{"compound": "hafnium orthosilicate", "space_group": "I4_1/amd", "system": "(110) surface plane, 7.0 Å film", "method": "HSE06@PBE", "ionization potential (IP) [eV]": 9.1}
{"compound": "C14 Laves phase KAu2", "space_group": "P6_3/mmc", "system": "(10-10) surface plane, 15.0 Å film", "method": "PBE", "mean nearest-neighbour distance [Å]": 3.039, "z_max − z_min of the slab's atomic positions [Å]": 14.20, "minimum interatomic distance [Å]": 2.802}
{"compound": "ScCu2N2I", "space_group": "P-6m2", "method": "rev-vdW-DF2", "N(E) within ~0.4 eV of EF [states/eV per atom]": 0.747}
{"compound": "beta-Sn", "space_group": "I41/amd", "system": "(100) surface, 5.9 Å film", "method": "PBE", "N(E) within ~0.2 eV of EF [states/eV per atom]": 0.664}
{"compound": "ordered Mg0.5Cd0.5Te", "space_group": "R3m", "system": "vanadium substitutional on Cd, under +0.75% of biaxial strain in the (0001) plane ({111} on the underlying cubic axes), 14.3% V", "method": "HSE06", "calculated highest occupied to lowest unoccupied eigenvalue gap [eV]": 1.545, "total spin moment per cell [μB]": 3, "maximum atom-resolved spin moment [μB]": 2.599}
{"compound": "Ti3CrN4", "space_group": "P4/mmm", "system": "P substitutional on N (P_{N}) (next to 1 Cr and 5 Ti), 1 in 16", "method": "r²SCAN", "substitution energy [eV]": 4.3}
{"compound": "ordered Ga0.2Al0.8P", "space_group": "I-4", "method": "PBEsol", "unit-cell parameter a [Å]": 8.641, "cell parameter along the c axis [Å]": 5.465, "density [g cm⁻³]": 2.707, "mean nearest-neighbour distance [Å]": 2.364, "minimum interatomic distance [Å]": 2.361}
{"compound": "RuAg2", "space_group": "Fm-3m", "system": "(111) surface plane, 7.2 Å film", "method": "PBE", "surface energy per unit area [J/m^2]": 0.8}